Simulation summary

porous carbon-doped oxide (SiCOH) with a methyl-to-silicon ratio of 2:3 (Si₂₇C₁₈O₄₅H₅₄ supercell), reaction Si-O + HBr → Si-Br + H-O of one molecule with one Si-O bond, one typical bond, r = 1.61 Å, θ(Si–O–Si) = 143°, nearest neighbors of attacked Si: 4 O, of leaving O: 2 Si / PBE0-D3(BJ) on r²SCAN+rVV10 geometries (remark: the glass is a bond-switching model; the highest of 2 saddles) / calculated zone-centre energy gap of the cell at the reaction's saddle point: 5.67 eV